{"compound": "TbPdGe", "space_group": "Imm2", "method": "r2SCAN meta-GGA", "heat of formation [eV atom⁻¹]": -1.06}
{"compound": "Cs2RaBr4", "space_group": "I-42d, no. 122", "method": "r2SCAN+rVV10", "heat of formation [eV atom⁻¹]": -2.24}
{"compound": "KCuCdF6", "space_group": "Imma", "method": "r2SCAN meta-GGA", "heat of formation [eV atom⁻¹]": -2.29}
{"compound": "La4RhPtTe2", "space_group": "P2/m, no. 10", "method": "r2SCAN+rVV10", "heat of formation [eV atom⁻¹]": -1.38}
{"compound": "Y5InGe2", "space_group": "I4/mcm, no. 140", "method": "r2SCAN meta-GGA", "heat of formation [eV atom⁻¹]": -0.79}
{"compound": "ZrTi2NiPd3As4", "space_group": "Pm", "method": "r2SCAN meta-GGA", "heat of formation [eV atom⁻¹]": -0.78}
{"compound": "Pd5Au2Ga", "space_group": "I4/mmm, no. 139", "method": "r2SCAN meta-GGA", "heat of formation [eV atom⁻¹]": -0.29}
{"compound": "C8H16BaN4O9S2", "space_group": "P-1, no. 2", "method": "r2SCAN+rVV10", "heat of formation [eV atom⁻¹]": -0.79}
{"compound": "C4H3N5", "space_group": "P2_1/c, no. 14", "method": "r2SCAN+rVV10", "heat of formation [eV atom⁻¹]": 0.20}
{"compound": "La3AsO7", "space_group": "Cmcm, no. 63", "method": "r2SCAN meta-GGA", "heat of formation [eV atom⁻¹]": -3.00}
{"compound": "BaCaSn3", "space_group": "P4_2/mmc, no. 131", "method": "r2SCAN meta-GGA", "heat of formation [eV atom⁻¹]": -0.65}
{"compound": "Zr3CuN", "space_group": "Cmcm, no. 63", "method": "r2SCAN meta-GGA", "heat of formation [eV atom⁻¹]": -0.95}
{"compound": "ScPd2Au", "space_group": "P4/mmm", "method": "r2SCAN meta-GGA", "heat of formation [eV atom⁻¹]": -0.87}
{"compound": "Ba8NiAgAu2", "space_group": "P2/m", "method": "r2SCAN meta-GGA", "heat of formation [eV atom⁻¹]": -0.30}
{"compound": "CaBiBS4", "space_group": "C2/m", "method": "r2SCAN+rVV10", "heat of formation [eV atom⁻¹]": -1.00}
{"compound": "CeHBr", "space_group": "R-3m, no. 166", "method": "r2SCAN+rVV10", "heat of formation [eV atom⁻¹]": -1.36}